First-principles data

BaO6BrCl [Cc] / PBE+D3 / calculated bandgap energy 3.98 eV
WAsBr [No. 187], external pressure of 4 GPa / DFT (r2SCAN) / average DOS within approximately ±0.2 eV of the Fermi level 0.660 states/eV per atom
ordered W0.5Mo0.5 [No. 65], -2.4% biaxial strain parallel to (001) / WC / lowest optical phonon frequency at Γ (imaginary shown as negative) 145.3 cm⁻¹
LuIn2GaO6 [No. 146] / MACE-MPA-0 (machine-learned potential) / elastic tensor component C44 62.51 GPa / ν_H 0.318 / longitudinal wave velocity of the polycrystalline aggregate 5.611 km s⁻¹ / shear sound speed (polycrystalline) 2.897 km s⁻¹ / Θ_D (elastic) 416.7 K